Simulation summary

transition-state theory on r2SCAN+rVV10 gives a single Ru adatom on Cu(100) with 0.25 ML Zn substituted into the top layer (remark: not checked against measurements; the added element's arrangement is assumed) a hopping rate per path in the easiest direction at 25 °C of 0.0055 s⁻¹, a hopping rate per path in the easiest direction at 100 °C of 5.3 s⁻¹, a hopping rate per path in the easiest direction at 250 °C of 13000 s⁻¹ and a hopping rate per path in the easiest direction at 400 °C of 1e+06 s⁻¹. B2GP-PLYP-D3(BJ)//ωB97X-D3(BJ) gives the gas-phase dissociative electron attachment e⁻ + InMe(OiPr) → InMe⁻ + OiPr (remark: not checked against measurements) a thermochemical reaction threshold ΔE(0 K) of 1.85 eV. r2SCAN predicts that the point defect Sn_Mo in MoSi2 (I4/mmm) (remark: not checked against measurements; may not be converged with the cell's size) has a ΔEf relative to the most stable Sn site (Mo-rich limit set by E_f = 0 for a native defect) of 7.95 eV, a ΔEf relative to the most stable Sn site (Si-rich limit set by E_f = 0 for a native defect) of 0.00 eV and a relative formation energy of Sn (most stable site = 0) at chemical potentials midway between the two limits of 3.53 eV. r2SCAN+rVV10 predicts that 1L-WSe2 on polar 1L-Ga2Se3 (α-In2Se3 type) (WSe2 (2×2) rotated 30° on the four-coordinate face of the polar monolayer (√3×√3), the latter strained to match and polarized toward the interface) (remark: not checked against measurements) has an Ev(WSe2) − Ev(polar layer) of -0.122 eV, a vacuum-aligned VBM of WSe2 (vacuum taken below the polar layer) of -6.569 eV, a conduction band offset ΔEc (WSe2 minus polar layer) of 0.118 eV and a conduction band minimum of WSe2 relative to the vacuum level below the polar layer of -4.873 eV. rev-vdW-DF2 predicts that an ordered monolayer of the aminosilane C14H16F17NSi (O-H* + R-SiMe2(NMe2) → O-SiMe2R* + HNMe2, R = 1H,1H,2H,2H-perfluorodecyl) on low-cristobalite SiO2(101) with single (non-geminal) silanols at an areal density of 4.9 nm⁻² (2.45 molecules per square nanometre, with 2 in the computational cell) (remark: this kind of calculation missed its lab check; such tilts were far too large) has a mean chain tilt from the substrate normal of 47 deg. rev-vdW-DF2 predicts that the reaction Ti(CH3CH(CH3)O)4* → Ti(CH3CH(CH3)O)3(CH3C(CH3)O)* + H* on Si-terminated C54-TiSi2(111) (remark: this method missed its lab check; DFT didn't follow the whole path) has an activation energy from the adsorbed reactant of 1.06 eV and an apparent activation barrier, referenced to the gas-phase reactant of -0.77 eV. LAK ΔSCF on r2SCAN geometries gives an O atom (neighbours Ga at 1.82 Å (which has 4 O), Zn at 1.94 Å (4 O), In at 2.13 Å (4 O); 2.93 Å from the defect) at an O vacancy holding one H (charge -1; as H on metal; the missing O was bonded to 1 In and 2 Ga; nearest metals Ga at 1.6 Å, In at 2.1 Å, Ga at 2.5 Å, Zn at 3.4 Å and In at 3.5 Å) in amorphous InGaZnO4 of low density (5.53 g/cm³) (remark: not checked against measurements; a learned potential made the glass; metals trap two of the electrons, and in HSE06 such forms are almost never as stable as charge +1; includes a lasting rearrangement of the glass; without the cell's charged background, about 0.2 eV higher per unit of positive charge) a ΔBE(O 1s) relative to the O mean in the defect-free film of 0.07 eV. ωB97M-V/SMD//B3LYP-D4 predicts that aqueous Ge-Si oxidation by CH3CO3H (SiGe cluster model: Ge(SiH3)2F-SiH3) (reactants plus 3 explicit H2O, etchant conc. 1 M, multistep oxidative route) (remark: this method missed its lab check; ωB97M-V's barriers for Ge and SiGe are far above those from measured etch rates) has a gas-phase electronic contribution to the activation free energy at 25 °C of 17.0 kJ mol⁻¹, a continuum solvation component of the Gibbs free energy barrier at 25 °C of 8.5 kJ mol⁻¹, a zero-point correction to the Gibbs free energy barrier at 25 °C of 3.1 kJ mol⁻¹, a thermal enthalpy correction to ΔG‡ (excluding ZPE) at 25 °C of -1.9 kJ mol⁻¹ and a -TΔS term in the Gibbs free energy barrier at 25 °C of 58.1 kJ mol⁻¹. LC-ωPBE-D3(BJ)/SMD//B3LYP-D4 with no outer waters gives [Ti(OH)4(H2O)2](aq) + C2H4O3 ⇌ [Ti(C2H3O3)(OH)3(H2O)](aq) + 2 H2O (ligand, in any protonation state: glycolate) (remark: not checked against measurements, and ωB97M-V/SMD's mean absolute error on binding constants is 8.1 log units) a base-10 logarithm of the equilibrium constant at 25 °C of 8.8. rev-vdW-DF2 gives cyclo[C(C(C)(CH2))CHCHCCHCH](ads) + O(ads) → cyclo[C(C(C)(CH))CHCHCCHCH](ads) + OH(ads) on Ru(10-11) a C-H bond length in the transition state (breaking bond) of 1.46 Å, a transition-state H–O distance for the bond being formed of 1.32 Å, an imaginary frequency of the transition state (magnitude, rigid slab) of 1699 1/cm, a net QTAIM charge on the adsorbate in the transition state of -2.03 e and a change in forward activation energy on including zero-point energy of -0.18 eV. r2SCAN-D4//ωB97X-D3(BJ) predicts that dissociative ionization of gas-phase CuFCl by electron impact to give CuF⁺ + Cl + 2e⁻ (remark: not checked against measurements; an electronic state is unsure) has a thermochemical reaction threshold ΔE(0 K) of 13.66 eV. PBEsol predicts that Al-doped anatase TiO2 with 4 Al substituting for Ti and 2 oxygen vacancies per 16 formula units (most stable configuration found, cell and ions fully relaxed, P-1 symmetry, ideal anatase axes (a ≤ b)) (remark: not checked against measurements; a lower form of the anatase cell exists) has an a-axis lattice constant of 3.557 Å, a unit cell parameter b of 3.834 Å, a unit-cell dimension c of 9.918 Å, a volume per formula unit of 33.59 Å^3 and a largest cell-angle deviation Δθ_max from 90° of 6.5 deg. transition-state theory on r2SCAN+rVV10 gives the reaction [C6H13S]* + HfCp(NMe2)3 → NMe2* + [C6H13S]Hf(C5H5)(NMe2)2 (HfCp(NMe2)3 = (cyclopentadienyl)tris(dimethylamido)hafnium) at a full inhibitor layer of hexanethiol (bound by HexSH → C6H13S* + ½ H2; 6.1 per nm²), less one molecule per cell, on bare W(110) (1.48 nm² cell, gas at 10 Pa) (remark: not checked against measurements; from a constrained structure, not a true saddle; the reference layer relaxed to a lower form; with estimated vibrations) a log10 of the frequency factor for reaction of the adsorbed molecule in s⁻¹ at 250 °C of 8.2 and a log10 k_fwd (k_fwd in s⁻¹, adsorbed reactant) at 250 °C of -59.0. HSE06 predicts that the point defect S_O in HfZrO4 (P21) (ordered alloy, lattice site 2a, coordination shell Zr ×2, Hf ×1, O ×1 at avg. 2.21 Å) (remark: a charge may not be stable) has a zero-phonon line energy E_ZPL for capture of a hole by the defect with charge -1 of 5.36 eV, a dFC (hole capture, initial charge state -1) of 0.69 eV, an avg. phonon energy (h⁺ capture at q = -1) of 69 meV, a HR factor S, lower limit (h⁺ capture, charge state -1) of 9.9, a classical activation energy for non-radiative capture of a hole by the defect with charge -1 of 7.90 eV and a luminescence band maximum for radiative capture of a hole by the defect with charge -1 of 4.67 eV. r2SCAN-D4//ωB97X-D3(BJ) gives the gas-phase dissociative ionization e⁻ + Al(SiH3)2 → Al(SiH3)⁺ + SiH3 + 2 e⁻ (remark: not checked against measurements) a thermochemical reaction threshold ΔE(0 K) of 9.10 eV. RPBE on r2SCAN geometries predicts that Ag impurity in Ti (P63/mmc) (remark: the same calculation in r2SCAN missed its lab check) has an activation energy for interstitial diffusion at equilibrium, referenced to the most stable site of 3.14 eV. HSE06 on r2SCAN geometries gives a Zn atom (bonded to 4 O at 1.98 to 2.01 Å) in amorphous In-Zn-O with In:Zn = 1:3 (quenched structure 4, no defects) (remark: such values missed their lab check; a learned potential made the glass) a ⁶⁷Zn NMR quadrupolar coupling parameter C_Q of 26.4 MHz. DD-PBE0 gives V_O in a-In-Ga-Zn-O (In:Ga:Zn = 2:1:3) (162-atom cell, configuration 7, Fermi energy at the conduction band edge, ½O2 reference) (remark: a learned potential made the glass; not checked against measurements) an E_form (q = +2, most stable site) of 2.91 eV and an E_form (q = 0, most stable site) of 2.63 eV. LDA predicts that wurtzite GaN alloyed with Sc at 16.7% of the cation sites ((0001) epitaxial film, +2% biaxial strain, alloy modeled by one Ga40Sc8N48 SQS) (remark: not checked against measurements) has a longitudinal wave velocity along the c axis at constant electric displacement of 7.24 km s⁻¹. ωB97M-V/SMD//B3LYP-D4 gives Si-O bond breaking by HF(aq) in SiO2 modeled as a Si(OSiH3)(OH)2-OSiH3 cluster (with 2 extra explicit water molecules and 1 M etchant, via an associative route) (remark: this method missed its lab check) a relative electronic energy of the product complex (separated reactants set to zero) of -49.6 kJ mol⁻¹. DD-r2SCAN predicts that interstitial H next to interstitial O in β-Si3N4 (P63/m) (net spin 1 μB at charge 0 and 0 μB at charge -1, in a metastable form at charge 0) (remark: one charge is never the lowest (negative U); such values missed their lab check) has an effective vibrational quantum ħΩ at charge 0 along the generalized coordinate Q between charge states 0 and -1 of 43 meV, a ΔE_rel at q = -1, initial geometry q = 0 of 1.47 eV, a Huang–Rhys factor in charge state -1, starting from the geometry of charge state 0 of 31, an effective vibrational quantum ħΩ at charge -1 along the generalized coordinate Q between charge states 0 and -1 of 44 meV and a free-to-bound emission linewidth at 0 K (electron capture in charge state 0) of 0.58 eV. RPBE//r2SCAN+rVV10 gives the reaction O(surface) + F2(g) → 2 F(surface) + 1/2 O2(g) on rearranged clean β-Ga2O3(010) following O → 2 F substitution at 2.9 sites/nm² (1.37 nm² supercell) (remark: not checked against measurements; a rebuilt layer, which a real surface needn't reach) an avg. reaction energy, zero to current coverage of -4.13 eV. r2SCAN ΔSCF gives the (S_Si + Sn_Si) complex in diamond cubic Si (Fd-3m) (charge 0, atom: S with 3 Si at 2.43 to 2.45 Å and 1 Sn at 2.63 Å, part of the defect) (remark: such values missed their lab check, which had only other elements; one k-point can split like atoms by about 0.3 eV; less sure, as charge may have moved towards the hole) a S 2p XPS chemical shift vs. S on the Si site (q = 0) of -0.15 eV and a final-state component of the S 2p CLS (vs. S_Si with q = 0) of -0.01 eV. ωB97M-V/SMD//B3LYP-D4 gives the aqueous cleavage of the Si-N bond of Si(NHSiH3)F2-NHSiH3 (a cluster model of silicon nitride) by water (3 further explicit waters, in pure water, associative path) (remark: this method missed its lab check; ωB97M-V's Si-N barriers are far below those from measured etch rates) a gas-phase electronic contribution to the activation free energy at 25 °C of -22.5 kJ mol⁻¹, a continuum solvation component of the Gibbs free energy barrier at 25 °C of -10.2 kJ mol⁻¹, a zero-point correction to the Gibbs free energy barrier at 25 °C of 14.1 kJ mol⁻¹, a thermal enthalpy correction to ΔG‡ (excluding ZPE) at 25 °C of -4.9 kJ mol⁻¹ and a -TΔS term in the Gibbs free energy barrier at 25 °C of 56.8 kJ mol⁻¹. r2SCAN gives C on O's site next to N on O's site in monoclinic HfO2 (P21/c) (charge +1, at a 3-fold site of O, C1 symmetry, atom: the defect's N, with 1 C and 3 Hf as neighbours) an on-site force constant along the stiffest axis (all other atoms fixed) of 51.1 eV/Å², a second-largest eigenvalue of the single-atom Hessian (all other atoms frozen) of 17.0 eV/Å² and an on-site IFC (softest axis, other atoms fixed) of 8.07 eV/Å². DD-RSH-CAM gives the point defect W_i in B20 RuSi (remark: this charge state isn't settled) a nearest-neighbour W–Si distance, charge state +2 of 2.30 Å. PBE0-D3(BJ)//ωB97X-D3(BJ) predicts that the precursor complex for the gas-phase NbCl5 + SiH2 → Nb(SiH2Cl)Cl4 insertion (singlet spin state) (remark: not checked against measurements) has an enthalpy change from the free reactants at 298 K of -125.9 kJ mol⁻¹. PBEsol on rescaled r2SCAN geometries predicts that a free-standing 0.98 nm diameter [110] nanowire of IrAl (Pm-3m) (24 atoms per repeat, as Al12Ir12, 300 K, current along the wire) (remark: not checked against measurements) has a Sharvin conductance of 6.83 G₀, an area-normalized ballistic conductance of 0.697 ×10¹⁵ S/m², a ballistic G/A as a fraction of the bulk value of 2.17 and a conductivity ratio σ/σ_bulk assuming equal, constant relaxation times of 1.37. ωB97X-D3(BJ) gives gaseous YCl2Br⁺ (doublet, cation of: bromodichloroyttrium) an Y partial atomic charge (Hirshfeld) of 1.07 e, a lowest Cl Hirshfeld atomic charge of -0.17 e, a most positive Cl net atomic charge by Hirshfeld partitioning of -0.04 e, a Br partial atomic charge (Hirshfeld) of 0.14 e, a Hirshfeld spin on Y of 0.01 and a minimum Cl atomic spin population (Hirshfeld) of 0.00. ωB97M-V//ωB97X-D3(BJ) predicts that the reactant complex of the gas-phase reaction Hf(CH3O)3Cp + SiH(OSiH3)3 → Hf(Si(OSiH3)3)(CH3O)2Cp + CH3OH (singlet; second reactant: a molecular model of a hydride; surface modeled: silica) (remark: not checked against measurements) has an enthalpy change from the free reactants at 298 K of -58.4 kJ mol⁻¹. r2SCAN gives NiAl (Pm-3m) (stretched along [111], otherwise unconstrained) (remark: this method missed its lab check; in r2SCAN an instability sets in before the peak) an ideal tensile strength σ_ideal at the first Cauchy stress maximum of 25.9 GPa and an ideal strength to Young's modulus ratio of 0.081. rev-vdW-DF2 gives the reaction Cu(acac)2* → Cu(CH3C(O)CHC(CH2)O)(acac)* + H* on Al-terminated θ-CuAl2(001) precovered with 15.9 Al per nm² (1.83 nm² cell, acac: acetylacetonate) (remark: this method missed its lab check on clean surfaces' barriers) an apparent activation barrier, referenced to the gas-phase reactant of -3.05 eV.